First-principles data

the gas-phase dissociative ionization e⁻ + SO2H2 → S(O)H2⁺ + O + 2 e⁻
functional: B2GP-PLYP-D3(BJ)//ωB97X-D3(BJ)
remark: not checked against measurements
thermochemical threshold Eth(0 K): 14.35 eV

gas-phase dissociative ionization e⁻ + nBuNH2 → CH3CH2CH2CHNH2⁺ + H + 2 e⁻, parent molecule: butylamine
functional: r²SCAN-D4//ωB97X-D3(BJ)
thermochemical threshold Eth(0 K): 9.25 eV

gas-phase DEA channel Ru(NH2)3 + e⁻ → Ru(NH2)2 + NH2⁻
functional: B2GP-PLYP-D3(BJ)//ωB97X-D3(BJ)
remark: not checked against measurements; a ground state's spin is unsure
thermochemical threshold Eth(0 K): 2.71 eV

gas-phase ion-pair formation e⁻ + α-terpinene → C9H13⁺ (SMILES C[CH]C1=CC=C(C)CC1) + CH3⁻ + e⁻, parent molecule: 1-isopropyl-4-methyl-1,3-cyclohexadiene
functional: r²SCAN-D4//ωB97X-D3(BJ)
remark: not checked against measurements
thermochemical threshold Eth(0 K): 8.78 eV

gas-phase reaction e + AsH2I → AsHI + H⁺ + 2e
functional: CCSD(T)//ωB97X-D3(BJ)
remark: not checked against measurements
thermochemical threshold Eth(0 K): 16.52 eV

gas-phase DEA reaction TiF3Cl + e⁻ → TiF3⁻ + Cl
functional: CCSD(T)//ωB97X-D3(BJ)
remark: not checked against measurements; some of this molecule's thresholds have a large triples correction; spin-contaminated
thermochemical threshold Eth(0 K): 3.09 eV

gas-phase dissociative electron attachment e⁻ + Pd(allyl)H → Pd(allyl)⁻ (rearranged) + H
functional: r²SCAN-D4//ωB97X-D3(BJ)
remark: not checked against measurements
thermochemical threshold Eth(0 K): 1.88 eV

the gas-phase ion-pair formation e⁻ + Si(OH)2(OMe)2 → Si(OH)2(OMe)⁺ + OCH3⁻ + e⁻
functional: PBE0-D3(BJ)//ωB97X-D3(BJ)
remark: not checked against measurements
thermochemical threshold Eth(0 K): 10.20 eV

the gas-phase ion-pair formation e⁻ + P2H4 → PH2PH⁺ + H⁻ + e⁻, parent molecule: diphosphane
functional: PBE0-D3(BJ)//ωB97X-D3(BJ)
remark: not checked against measurements
thermochemical threshold Eth(0 K): 10.63 eV

the gas-phase dissociative electron attachment e⁻ + Si(OMe)3(OAc) → Si(OMe)3⁻ + OAc
functional: r²SCAN-D4//ωB97X-D3(BJ)
remark: not checked against measurements
thermochemical threshold Eth(0 K): 3.69 eV

gas-phase dissociative ionization e⁻ + GaMe3(OH2) → GaMe2(OH2) + CH3⁺ + 2 e⁻
functional: ωB97M-V//ωB97X-D3(BJ)
remark: not checked against measurements
thermochemical threshold Eth(0 K): 13.06 eV

dissociative electron ionisation of isolated Zr(SiH3)Cl3 to Zr(SiH3)Cl2⁺ + Cl + 2e⁻ (cation rearranged)
functional: ωB97M-V//ωB97X-D3(BJ)
remark: not checked against measurements
thermochemical threshold Eth(0 K): 12.17 eV

the gas-phase dissociative electron attachment e⁻ + InCl(OMe) → In(OMe) + Cl⁻
functional: ωB97M-V//ωB97X-D3(BJ)
remark: not checked against measurements
thermochemical threshold Eth(0 K): -1.58 eV

gas-phase dissociative electron attachment e⁻ + InHEt → InH + C2H5⁻
functional: PBE0-D3(BJ)//ωB97X-D3(BJ)
remark: not checked against measurements
thermochemical threshold Eth(0 K): 1.31 eV

gas-phase ion-pair formation e⁻ + SiCl3(NHtBu) → SiCl3⁻ + NHtBu⁺ (rearranged) + e⁻
functional: PBE0-D3(BJ)//ωB97X-D3(BJ)
remark: not checked against measurements
thermochemical threshold Eth(0 K): 6.43 eV

the gas-phase ion-pair formation e⁻ + SnH3(tBu) → SnH2(tBu)⁺ + H⁻ + e⁻
functional: ωB97M-V//ωB97X-D3(BJ)
remark: not checked against measurements
thermochemical threshold Eth(0 K): 9.27 eV

the gas-phase dissociative ionization e⁻ + AsF2Cl → AsFCl⁺ + F + 2 e⁻
functional: ωB97M-V//ωB97X-D3(BJ)
remark: not checked against measurements
thermochemical threshold Eth(0 K): 13.51 eV

the gas-phase dissociative electron attachment e⁻ + CaMe → Ca + CH3⁻
functional: CCSD(T)//ωB97X-D3(BJ)
remark: not checked against measurements
thermochemical threshold Eth(0 K): 1.34 eV

ionizing electron collision that splits a free VH molecule to give H + V⁺ + 2e
functional: B2GP-PLYP-D3(BJ)//ωB97X-D3(BJ)
remark: not checked against measurements
thermochemical threshold Eth(0 K): 8.96 eV

neutral Br loss channel in DEA to gaseous NHBr2 leaving NHBr⁻ as a loosely bound complex
functional: r²SCAN-D4//ωB97X-D3(BJ)
remark: not checked against measurements
thermochemical threshold Eth(0 K): 0.03 eV

electron-impact ion-pair formation from gas-phase NiOI giving NiI⁺ and O⁻
functional: B2GP-PLYP-D3(BJ)//ωB97X-D3(BJ)
remark: not checked against measurements; a ground state's spin is unsure; an electronic state is unsure
thermochemical threshold Eth(0 K): 10.23 eV

electron-induced cleavage of a free C2H5F molecule into neutral CH2F, the CH3⁺ fragment ion and 2 outgoing electrons, parent molecule: fluoroethane
functional: PBE0-D3(BJ)//ωB97X-D3(BJ)
thermochemical threshold Eth(0 K): 13.82 eV

reaction ZnH(SiH3)(g) + e⁻ → ZnH⁻(g) + SiH3(g)
functional: ωB97M-V//ωB97X-D3(BJ)
remark: not checked against measurements
thermochemical threshold Eth(0 K): 2.16 eV

the gas-phase dissociative ionization e⁻ + AlH2(OtBu) → AlH(OtBu) + H⁺ + 2 e⁻
functional: B2GP-PLYP-D3(BJ)//ωB97X-D3(BJ)
remark: not checked against measurements
thermochemical threshold Eth(0 K): 17.07 eV